DFT results

Formula & Symmetry & System & Theory & E$_{surf}$ [J m⁻²] \\
\hline
Zr$_4$VO$_8$ & C2 & (20$\bar{1}$) surface plane & r2SCAN+U+rVV10 & 0.71 \\
Ga4GeSb2Te & I-4 & (112) surface & r²SCAN & 0.70 \\
Fe5Pt6Al & Cmmm & (131) surface & r²SCAN & 2.09 \\
Sc7Pd2Te2 & Imm2 & (011) surface & r²SCAN & 0.86 \\
SrAl$_2$SiO$_3$N$_2$ & P2$_1$2$_1$2$_1$ & (001) surface plane & r²SCAN & 1.49 \\
YNi2 & Fd-3m & (110) surface, no spin & r²SCAN & 1.68 \\
Sr$_3$Ga$_2$O$_6$ & P2$_1$ & (100) surface plane & r²SCAN & 0.92 \\
Hf$_2$Zn & I4/mmm & (105) surface plane & r²SCAN & 1.98 \\